interstitial O near the SiO2/4H-SiC interfaces on both polar faces, 3.1 Å into the amorphous SiO2 from interface 1, the Si face, (0001), of 4H-SiC against SiO2, bonded to 1 O + 1 Si at charge 0, bonded to 2 Si at charge -2 by HISS (remark: one site in one model; a metastable level in HSE06; the same calculation in HSE06 missed its lab check) -> transition level above valence band of 4H-SiC (0/-1) 2.20 eV, transition level above valence band of 4H-SiC (-1/-2) 1.38 eV